Calculated properties

Calculations on Y3MgAu2 (space group P4/mmm) with r²SCAN yield a mean Bader charge on yttrium atoms of 1.53 e, a mean Bader charge on magnesium atoms of -0.59 e and a mean Bader charge on gold atoms of -2.00 e. Calculations on orthorhombic Li$_2$TaO$_3$ (space group Fddd) with r²SCAN yield an E$_{coh}$ (SOC) of 5.76 eV atom⁻¹. With r2SCAN+rVV10, we obtain for cubic TlAg$_3$ZrTe$_4$ (space group P$\bar{4}$3m) a ΔE$_f$ of -0.36 eV atom⁻¹. With r²SCAN, we obtain for AgCdGaF6 (space group P-31c) a mean Bader atomic volume of silver of 20.5 Å³, a mean Bader atomic volume of cadmium of 15.2 Å³, a mean Bader atomic volume of gallium of 6.5 Å³ and a mean Bader atomic volume of fluorine of 14.5 Å³. With r²SCAN, we obtain for tetragonal HfPd$_7$ (space group I4/mmm) an absorptive part of the interband relative permittivity at 3 eV of 13 and an absorptive part of the interband relative permittivity at 5 eV of 7.8. With r²SCAN, we obtain for Ba2ErNbO6 (space group Fm-3m) a density-of-states mass of conduction electrons of 5.0 m_e, an effective density of states at the conduction band edge at 300 K of 2.8e+20 per cm³, a CB1–CB2 separation of 0.00 eV, a hole effective mass m$_p$* of 2.2 m_e, a density-of-states mass m$_d$* for holes of 7.2 m_e and an effective density of states for holes at T = 300 K of 4.8e+20 per cm³. Calculations on Sc2Ni6Si (space group C2/m) with r²SCAN yield a shortest Ni–Si distance of 2.23 Å and a shortest Sc–Ni distance of 2.65 Å. Calculations on orthorhombic ordered Mg$_{0.5}$Zn$_{0.5}$Se (space group Pnma) with r2SCAN+rVV10 yield a volume of 28.1 A^3/atom. With r²SCAN, we obtain for tetragonal Ca$_2$Cu$_3$AgSn$_4$ (space group P$\bar{4}$m2) an absorption cross section per unit volume of a small sphere in water from 400 to 700 nm of 22 μm²/μm³ and an absorption cross section per unit volume of a small sphere in water from 700 to 1350 nm of 5.1 μm²/μm³. With HSE, we obtain for cubic Ba$_3$Pu$_4$O$_{12}$ (space group Im$\bar{3}$) a computed energy band gap of 2.42 eV. Calculations on Pd2PtSn4 (space group R-3m) with r²SCAN (remark: metallic, and in good metals electrons carry most of the heat) yield a B/G of 3.08, a longitudinal wave speed c$_L$ of 3.97 km s⁻¹, a speed of sound (transverse waves) of 1.89 km s⁻¹, a Debye sound velocity v$_D$ of 2.13 km s⁻¹, a Debye temperature of 229 K and a minimal lattice thermal conductivity (k$_{min}$) of 0.56 W/(m K). Calculations on trigonal K$_2$MoF$_6$ (space group P$\bar{3}$m1) with r2SCAN+U shifted to the HSE06 gap yield a n$_∞$ of 1.55, a high-frequency dielectric constant ε$_∞$ of 2.41, a refractive index n (λ = 589 nm) of 1.57, a long-wavelength birefringence of 0.025, a birefringence at 589 nm of 0.033 and a photon energy at which the direct absorption coefficient reaches 1 μm⁻¹ of 5.37 eV. Calculations on triclinic V$_2$Pd$_{13}$ (space group P$\bar{1}$) with r²SCAN yield a mean Bader charge on vanadium atoms of 1.28 e and a mean Bader charge on palladium atoms of -0.20 e. With r²SCAN, we obtain for tetragonal ordered NiPdSn$_{0.5}$Si$_{0.5}$ (space group P4mm) a real relative permittivity (n² − k²) at 633 nm of -2.1 and an imaginary dielectric function ε$_2$(633 nm) of 18. With r2SCAN+rVV10, we obtain for RbKPdSe2 (space group Imm2) a hull distance of 6 meV atom⁻¹, a cohesive energy of 3.36 eV atom⁻¹ and a D$_{calc}$ of 4.66 g/cm^3. With r²SCAN, we obtain for tetragonal YInSn$_2$ (space group I4/mmm) a ΔE$_f$ of -0.45 eV atom⁻¹.